* hydroxylated α-cristobalite SiO2(101) (single silanols, 4.9 OH/nm²), band of the Si-O stretch of O bonded to Si and Zr (one mode per cell) at the reacting site before the step Zr-O-H* + Hf(NMe2)4 → Zr-O-Hf(NMe2)3* + HNMe2 (earlier: ZrCl4 binds at O-H and loses Cl as HCl, then H2O replaces the grafted group's Cl with OH, releasing HCl (three times)), simulation cell of 1.6 nm²: DFT-PBEsol (remark: not checked against measurements) infrared intensity (per cell, field normal to the surface) 300 km/mol